rhombohedral BaTiO3 [R3m], P on O's site / r2SCAN / Bader charge of the P atom in charge state +7 3.83 e / Bader charge of the P atom in charge state +5 2.68 e / Bader charge of the P atom in charge state +3 1.15 e / Bader charge of the P atom in charge state -1 -1.20 e
Ru(0001), with a quarter layer of O in hcp hollows (2×2), surface Ru atom (bonded to 9 Ru, and to O of the adsorbate; 1.2 Å below the adsorbate-free surface's top heavy atom) beside the adsorbed product of the step MeOH → OMe* + H* (MeOH dissociates at a bond to H), coverage 0.99 per nm² / r2SCAN+rVV10 (remark: the product may have lower forms) / length of the shortest ruthenium–ruthenium bond 2.56 angstrom / maximum Ru–Ru bond length 2.73 angstrom / Ru(surface)-O(adsorbate) bond distance 2.12 angstrom
reaction Al(C2H5)(Cp)* → Al(Cp)* + C2H5* on Al/Ru-terminated RuAl(110) / rev-vdW-DF2 (remark: this method missed its lab check; an adsorbate's ring lies on the surface, and has nearly left its metal) / energy barrier for the surface reaction from the adsorbed initial state 0.49 eV
(101)-oriented alpha-cristobalite SiO₂ with a silanol number of 4.9 OH/nm2 (all single silanols), reaction O-Zr(C5H5)(NMe2)(OH)* + H2O → O-Zr(C5H5)(OH)2* + HNMe2 (co-reactant's ligand exchange; following O-H* + ZrCp(NMe2)3 → O-Zr(C5H5)(NMe2)2* + HNMe2 and then O-Zr(C5H5)(NMe2)2* + H2O → O-Zr(C5H5)(NMe2)(OH)* + HNMe2; the grafted Zr is bonded to one O of the surface), 1.63 nm² cell / RPBE//r2SCAN+rVV10 (remark: not checked against measurements) / energy of adsorption of the unreacted species (exothermic taken as negative) -0.24 eV / E(separated products) − E(separated reactants) -0.90 eV / reaction energy ΔE from non-interacting reactants to adsorbed products, desorption not included -0.69 eV / energy of desorption of the volatile reaction product -0.21 eV
wurtzite AlN, sulfur-on-nitrogen substitution next to an oxygen-on-nitrogen substitution (SN–ON), charge +1, spin 1/2, about C1 symmetry, nucleus: Al with 4 N at 1.88 to 1.91 Å, 3.25 Å from the atom with the most spin / HSE06 (remark: this charge is never the stable one; the isotropic part lacks core polarization) / ²⁷Al principal hyperfine constant Aii (smallest in magnitude) 27.3 MHz / intermediate-magnitude principal component of A(²⁷Al) 27.4 MHz / largest-magnitude principal value of the ²⁷Al hyperfine tensor 31.8 MHz
amorphous InGaZnO4 of low density (5.53 g/cm³), In atom (bonded to 5 O; to 6 O without the defect; 2.43 Å from the defect) at an O vacancy holding two H (charge 0; as two H on metals; the missing O was bonded to 3 In and 1 Ga; nearest metals Ga at 1.9 Å, In at 2.3 Å, In at 2.4 Å, In at 2.8 Å and Zn at 3.3 Å) / r2SCAN (remark: not checked against measurements; a learned potential made the glass; includes a lasting rearrangement of the glass; with the core hole its sign may differ) / In 1s binding energy shift in the initial-state approximation, relative to the In mean in the pristine film 0.08 eV / In 1s binding energy shift in the initial-state approximation, relative to the same atom without the defect 0.11 eV
clean In₀.₅Ga₀.₅As(110) surface, O atom (bonded to C, and to Ga of the surface; accepting an H bond from O) of intact adsorbed acetylacetone (enol), coverage 0.69 per nm² / r2SCAN+rVV10 (remark: the alloy is an ordered stand-in) / O–C bond length 1.28 angstrom / adsorbate–substrate bond distance d(O–Ga) 2.08 angstrom / H···acceptor distance of the hydrogen bond accepted from O 1.54 angstrom / vertical distance above the highest heavy atom of the adsorbate-free surface 1.0 angstrom
hydroxylated m-HfO₂(001) with 7.6 bridging OH per nm², reaction O-H* + O-SiCl3* → (O)2SiCl2* + HCl (later ligand exchange; following O-H* + SiCl4 → O-SiCl3* + HCl; the grafted Si is bonded to two O and one OH of the surface), 1.06 nm² cell / r2SCAN+rVV10 / energy of the slab's highest occupied state with respect to vacuum prior to reaction -7.37 eV / vacuum-aligned lowest empty level of the slab before the surface reaction -3.39 eV / highest occupied level of the slab relative to the vacuum level after the reaction and removal of any gaseous product -7.45 eV / post-reaction slab LUMO (vs. vacuum, any volatile product removed) -2.91 eV